First-principles data

compound & symmetry & case & theory & remark & result \\
\hline
wurtzite GaP & P63mc & +2% biaxial strain in the (10-10) plane, other dimensions held & LDA & - & energy relative to the unstrained cell 10.48 meV/atom; mean in-plane stress, positive in tension 4.103 GPa \\
Na$_3$AsSe$_4$ & P-42$_1$c, No. 114 & (001) plane strained biaxially by +0.75% & PET-OMat-S (machine-learned potential) & - & energy relative to the unstrained cell 0.300 meV/atom; mean in-plane stress, positive in tension 0.246 GPa \\
beta-yttrium pyrosilicate & - & strained +3.38% in shear between [010] and [100] & PBEsol0 & doubtful: it includes the strain energy of another functional's geometry & energy relative to the unstrained cell 2.563 meV/atom \\
Hg$_2$CdTe$_3$ (mercury cadmium telluride) & C2, No. 5 & +2.4% biaxial strain parallel to (001), zero out-of-plane strain & GGA-PBE & - & energy relative to the unstrained cell 3.238 meV/atom; mean in-plane stress, positive in tension 0.672 GPa \\
carbon & - & free-standing 2D crystal, isotropic in-plane strain of +0.8% & GFN1-xTB (tight binding) & - & energy relative to the unstrained cell 4.916 meV/atom; mean in-plane stress, positive in tension 3.693 N/m \\
WMoMnB$_2$ (tungsten molybdenum manganese boride) & Cmmm, No. 65 & -2.25% biaxial strain parallel to (001), zero out-of-plane strain & PET-OMat-S (machine-learned potential) & - & energy relative to the unstrained cell 21.03 meV/atom; mean in-plane stress, positive in tension -15.31 GPa \\
ordered Ge$_{0.1875}$Si$_{0.8125}$ & Pm, No. 6 & (001) plane strained biaxially by -0.75% & Tersoff (force field) & - & energy relative to the unstrained cell 1.506 meV/atom; mean in-plane stress, positive in tension -1.592 GPa \\
PtCu2Al3 & P4/mmm & +2.25% shear strain between [001] and [100] & EAM (force field) & - & energy relative to the unstrained cell 1.003 meV/atom; shear stress 0.965 GPa \\
GeSi$_5$ & I-4m2, No. 119 & (110) plane strained biaxially by -0.5% & GGA-PBEsol & - & energy relative to the unstrained cell 0.532 meV/atom; mean in-plane stress, positive in tension -0.824 GPa \\
layered hexagonal AlN & P63/mmc & +1.5% biaxial strain in the (10-10) plane, other dimensions held & GGA-PBE & - & energy relative to the unstrained cell 6.019 meV/atom; mean in-plane stress, positive in tension 6.264 GPa \\
Ru$_2$B$_3$ (ruthenium boride) & P6$_3$/mmc, No. 194 & (10-10) plane strained biaxially by +2% & PET-MAD-S 1.6 (machine-learned potential) & - & energy relative to the unstrained cell 14.37 meV/atom; mean in-plane stress, positive in tension 12.03 GPa \\
GaAlB$_2$N$_4$ & Cm, No. 8 & (001) plane strained biaxially by +1.2% & PET-OMAD-S+D3(BJ) (machine-learned potential) & - & energy relative to the unstrained cell 3.726 meV/atom; mean in-plane stress, positive in tension 5.967 GPa \\
GaB$_2$N$_3$ & Imm2, No. 44 & (001) plane strained biaxially by +1.6% & GGA-PBEsol & - & energy relative to the unstrained cell 6.424 meV/atom; mean in-plane stress, positive in tension 8.762 GPa \\
CdHgZnSe3 & Imm2 & -2.25% uniaxial strain along [100] & GGA-PBE & - & energy relative to the unstrained cell 2.249 meV/atom; uniaxial stress, positive in tension -1.069 GPa \\
calcite-type scandium borate & - & (0001) plane strained biaxially by +3.6% & GGA-PBE & - & energy relative to the unstrained cell 26.51 meV/atom; mean in-plane stress, positive in tension 11.48 GPa \\
LiLaSb$_2$ (lithium lanthanum antimonide) & P4/nmm, No. 129 & (001) plane strained biaxially by -2.25% & GGA-PBEsol & - & energy relative to the unstrained cell 8.334 meV/atom; mean in-plane stress, positive in tension -2.644 GPa \\